DFT results

[transition-state theory on PBE0-D3(BJ)] gas-phase reaction Hf(NEt2)(OMe)3 → Hf(NHEt)(OMe)3 + C2H4 (remark: not checked against measurements): log10 of the high-pressure rate constant in s⁻¹ (200 °C) = -16.9, log10 of the high-pressure rate constant in s⁻¹ (300 °C) = -11.6, log10 of the high-pressure rate constant in s⁻¹ (400 °C) = -7.9
[transition-state theory on r2SCAN-D4//PBE0-D3(BJ)] gas-phase reaction Te(OiPr)2 → Te(OH)(OiPr) + propene (remark: not checked against measurements): log10 of the high-pressure rate constant in s⁻¹ (200 °C) = -8.7, log10 of the high-pressure rate constant in s⁻¹ (300 °C) = -4.7, log10 of the high-pressure rate constant in s⁻¹ (400 °C) = -1.9
[transition-state theory on CCSD(T)//ωB97M-V] gas-phase reaction SiH3(SiMe3) → SiH2 + SiHMe3 (remark: not checked against measurements; the saddle lies below the separated products): log10 of the high-pressure rate constant in s⁻¹ (200 °C) = -6.5, log10 of the high-pressure rate constant in s⁻¹ (300 °C) = -2.3, log10 of the high-pressure rate constant in s⁻¹ (400 °C) = 0.5
[transition-state theory on ωB97M-V//PBE0-D3(BJ)] gas-phase reaction Te(NMe2)2 → TeH(NMe2) + MeN=CH2 (remark: not checked against measurements): log10 of the high-pressure rate constant in s⁻¹ (200 °C) = -9.5, log10 of the high-pressure rate constant in s⁻¹ (300 °C) = -5.3, log10 of the high-pressure rate constant in s⁻¹ (400 °C) = -2.4
[transition-state theory on PBE0-D3(BJ)] gas-phase reaction Zn(OtBu)2 → Zn(OH)(OtBu) + Me2C=CH2 (remark: not checked against measurements): log10 of the high-pressure rate constant in s⁻¹ (200 °C) = -12.7, log10 of the high-pressure rate constant in s⁻¹ (300 °C) = -7.9, log10 of the high-pressure rate constant in s⁻¹ (400 °C) = -4.6
[transition-state theory on PBE0-D3(BJ)] gas-phase reaction ZnH(vinyl) → ZnH2 + C2H2 (remark: not checked against measurements): log10 of the high-pressure rate constant in s⁻¹ (200 °C) = -12.4, log10 of the high-pressure rate constant in s⁻¹ (300 °C) = -7.9, log10 of the high-pressure rate constant in s⁻¹ (400 °C) = -4.7
[transition-state theory on CCSD(T)//PBE0-D3(BJ)] gas-phase reaction Si(vinyl)F3 → SiHF3 + C2H2 (remark: not checked against measurements): log10 of the high-pressure rate constant in s⁻¹ (200 °C) = -30.1, log10 of the high-pressure rate constant in s⁻¹ (300 °C) = -22.5, log10 of the high-pressure rate constant in s⁻¹ (400 °C) = -17.1
[transition-state theory on CCSD(T)//PBE0-D3(BJ)] gas-phase reaction Se(OiPr)2 → Se(OH)(OiPr) + propene (remark: not checked against measurements): log10 of the high-pressure rate constant in s⁻¹ (200 °C) = -12.4, log10 of the high-pressure rate constant in s⁻¹ (300 °C) = -7.7, log10 of the high-pressure rate constant in s⁻¹ (400 °C) = -4.5
[transition-state theory on PBE0-D3(BJ)] gas-phase reaction PH2(NHtBu) → PH + tBuNH2 (remark: not checked against measurements; the products need a change of spin): log10 of the high-pressure rate constant in s⁻¹ (200 °C) = -11.1, log10 of the high-pressure rate constant in s⁻¹ (300 °C) = -6.8, log10 of the high-pressure rate constant in s⁻¹ (400 °C) = -3.8
[transition-state theory on ωB97M-V//PBE0-D3(BJ)] gas-phase reaction PH2(iPr) → PH3 + propene (remark: not checked against measurements): log10 of the high-pressure rate constant in s⁻¹ (200 °C) = -19.2, log10 of the high-pressure rate constant in s⁻¹ (300 °C) = -13.5, log10 of the high-pressure rate constant in s⁻¹ (400 °C) = -9.4
[transition-state theory on ωB97M-V//PBE0-D3(BJ)] gas-phase reaction Sn(nPr)Cl3 → SnHCl3 + propene (remark: not checked against measurements): log10 of the high-pressure rate constant in s⁻¹ (200 °C) = -19.1, log10 of the high-pressure rate constant in s⁻¹ (300 °C) = -13.4, log10 of the high-pressure rate constant in s⁻¹ (400 °C) = -9.4
[transition-state theory on r2SCAN-D4//PBE0-D3(BJ)] gas-phase reaction AlH2(hmds) → AlH + SiMe3(NHSiMe3), hmds: bis(trimethylsilyl)amido (remark: not checked against measurements): log10 of the high-pressure rate constant in s⁻¹ (200 °C) = -17.1, log10 of the high-pressure rate constant in s⁻¹ (300 °C) = -11.7, log10 of the high-pressure rate constant in s⁻¹ (400 °C) = -8.0